ordered In0.5Al0.375Ga0.125P0.75As0.25 in Pm, monoclinic | PBE | computed band gap: 0.40 eV
bismuth(III) telluride in R-3m, rhombohedral, 2D slab, 2 monolayers | r2SCAN | conduction band minimum below the vacuum level: 4.32 eV; vs measured: Bi2Te3 (R-3m): electron affinity = 5.2 eV
Sn2Si2Ge3C in R3m | PET-OMAD-S (machine-learned potential) | bulk modulus B: 74 GPa
AlInO3(010) slab in Cc, monoclinic, 9.1 Å thick | PBEsol | γ_surf: 1.29 J/m2